First-principles data

At the DFT-LDA level, the Co₂B(101) surface (I4/mcm, tetragonal) (6.4 Å slab) (remark: doubtful: it includes the strain energy of another functional's geometry) shows a surface energy of 3.39 J/m².
At the PBE0@PBE level, β-Ga2O3 (C2/m) shows a calculated smallest direct gap of 4.420 eV. Experimentally, Ga2O3 (C2/m) has a smallest direct gap of 4.9 eV (β, ARPES).